| Formula | Case | Theory | Remark | Distance from the attacked C to the double bond's other C [Å] | Distance from the attacked C to the molecule's F [Å] | Distance from the molecule's F to the transferred H [Å] | Distance from the double bond's other C to the transferred H [Å] |
|---|---|---|---|---|---|---|---|
| hydrogenated amorphous carbon (a-C:H) with 36% H (modelled as C96H54) | reaction C=C + HF → C(F)-CH of one molecule with one C=C bond, at one 1.35 Å bond picked for a low transition state, with the attacked C bonded to 3 C, and the double bond's other C to 3 C at angles of 109° and 115° to the bond, with the molecule beside it, before it reacts | r²SCAN+rVV10 | the glass is a bond-switching model | 1.36 | 2.88 | 0.97 | 1.92 |